MgLa3AlS7 (P63)
functional: PBEsol+D3(BJ)
remark: doubtful: it includes the strain energy of another functional's geometry
ΔHf: -2.01 eV per atom

IrAl2 (P-62m), (10-10) slab, 18.4 Å slab
functional: r²SCAN
mean nearest-neighbour distance: 2.539 Å
vertical distance between the film's topmost and bottommost nuclei: 16.87 Å
closest atom–atom distance: 2.448 Å